Computed values

crystal & symmetry & theory & remark & magnetization M [Bohr magnetons per atom] \\
\hline
ScAlTeO6 & P312, trigonal & HSE & - & 0.00 \\
Ra2GeO4 & Pnma, orthorhombic & r²SCAN & - & 0.00 \\
MgTiRuSi & F-43m, cubic & r²SCAN & - & 0.00 \\
ZrIBr & R-3m, rhombohedral & r²SCAN+rVV10 & - & 0.00 \\
Cu5PdIrTe7 & R3m, rhombohedral & r²SCAN+rVV10 & - & 0.00 \\
ScMgPt2 & P4/mmm, tetragonal & r²SCAN+rVV10 & - & 0.00 \\
Ca2AgNi2V2O8(AsO4) & I41/acd, tetragonal & r²SCAN+U & the magnetic order is undecided & 0.20 \\
LaSnSbO6 & P312 & r²SCAN & - & 0.00 \\
GeSbS & P2221, orthorhombic & r²SCAN+rVV10 & - & 0.00 \\
Ge5Te4Se & R3m & r²SCAN+rVV10 & - & 0.00 \\
AlBP2 & I-42d, tetragonal & HSE & - & 0.00 \\
TlAgS2 & I-42d, tetragonal & r²SCANh & - & 0.00 \\
LiIn3As2Se2 & P-4m2, tetragonal & r²SCAN+rVV10 & - & 0.00 \\
PtGe2S2 & R-3, rhombohedral & r²SCAN+rVV10 & - & 0.00 \\
LiMnCoSb & F-43m, cubic & r²SCAN & - & 1.00 \\
L12 Ni3Sn & Pm-3m & GGA-PBEsol & - & 0.00 \\